Calculated properties

Q: What does HSE06 give for YGaAl2N4 in Pmm2?
A: The E_f is -1.13 eV/atom.

Q: What does r2SCAN give for VMoC in P31m?
A: The electrical resistivity at 300 K is 40.4 micro-ohm cm.

Task: estimate the LDA result for RbCsPb2As2 in C2/m.
Answer: density of states N(E) averaged over approximately E_F ± 0.2 eV 0.036 states/eV per atom, shear modulus (VRH average) 15.85 GPa, polycrystalline Young's modulus (Hill) 40.41 GPa, c11 56.76 GPa, c12 17.26 GPa and c13 20.35 GPa

Task: estimate the BEEF-vdW result for WMo2STe3Se2 in Cm.
Answer: atomic volume 24.8 Å³ per atom

Q: What does r2SCAN give for TaNi2In in Fm-3m?
A: The atomic volume is 14.4 Å³ per atom.

Measurements on Mg2GeO4 (spinel, Fd-3m) find an optical gap of 5.1 eV (film, spectroscopic ellipsometry).
Q: What does QSGW give for Mg2GeO4 in Fd-3m (-3% axial strain in the [001] direction)?
A: The calculated lowest direct bandgap is 7.538 eV.

Task: estimate the PBEsol result for ZrPdGeSi in Pmn2_1.
Answer: E_f -0.65 eV/atom

Task: estimate the HSE06 result for Ag4Cu in I4/mmm.
Answer: E_f 0.03 eV/atom

Task: estimate the rVV10 result for BiSbSTe2 in Cm (remark: doubtful: the gap is so narrow that the bands may be inverted).
Answer: hole conductivity effective mass (directional harmonic mean) 0.192 mₑ

Q: What does r2SCAN give for AuAlSe2O8 in C2/m?
A: The atomic volume is 14.9 Å³ per atom.

Task: estimate the AFQMC result for SbSI in C2/m.
Answer: atomization energy per atom 2.775 eV/atom

Task: estimate the PBEsol+DMFT result for Hf2Mo in I4/mmm.
Answer: largest screened d-shell local moment in the paramagnetic phase 0.147 μ_B, maximum instantaneous local moment of a d shell 1.722 μ_B and mass enhancement factor 1.046

Q: What does PBEsol give for Ta2Si3C4Ge in R3m (at 6 GPa) (remark: without LO-TO splitting)?
A: The ω_max(Γ) is 895 cm^-1.

Task: estimate the PET-OMAD-S+D3(BJ) (machine-learned potential) result for 2H-WSe2 (shear strain of +3% between the [11-20] and [0001] directions).
Answer: lowest Γ-point phonon frequency excluding acoustic modes (imaginary reported as negative) 26.56 cm^-1

Q: What does SevenNet-l3i5+D3(BJ) (machine-learned potential) give for Li2HfCl6 in R-3?
A: The lowest Γ-point phonon frequency excluding acoustic modes (imaginary reported as negative) is 77.46 cm^-1.

Task: estimate the r2SCAN result for AgAsSe in Pnma.
Answer: E_f -0.09 eV/atom

Task: estimate the HSE12s+SOC result for CuP in Cmcm.
Answer: calculated band-gap energy 0.00 eV

Task: estimate the HSE06 result for IrRhCdIn in F-43m (remark: without LO-TO splitting).
Answer: ω_max(Γ) 186 cm^-1

Task: estimate the PBEsol result for Zn2ScGa3O8 in R-3m.
Answer: atomic volume 10.7 Å³ per atom

Task: estimate the rVV10 result for Sr2SCl2 in P-3m1 (remark: doubtful: it relaxed to a cell whose proportions differ from the given one's by over 8%; without LO-TO splitting).
Answer: ω_max(Γ) 220 cm^-1

Task: estimate the HSE06 result for CaAg2SiSTe3 in Cm.
Answer: mean Ca-site bond distance (CN = 7) 3.434 Å

Q: What does r2SCAN give for VMnIrNi in Pmmm (+1% uniaxial strain along [100]) (remark: doubtful)?
A: The atomic volume is 12.8 Å³ per atom.

Task: estimate the r²SCAN+D3(BJ) result for Al4TeS3 in Cm.
Answer: density 2.811 g cm⁻³, average nearest-neighbour interatomic distance 2.360 Å, unit-cell edge length a 17.69 Å, lattice parameter b 3.713 Å, lattice parameter c 6.370 Å and conventional-cell β 110.5 degrees

Task: estimate the WC result for Zr2VAl3 in R-3m.
Answer: density of states N(E) averaged over approximately E_F ± 0.2 eV 1.016 states/eV per atom, DOS spin polarization near E_F -2.43 % and highest spin magnetic moment among all atomic sites 0.170 μ_B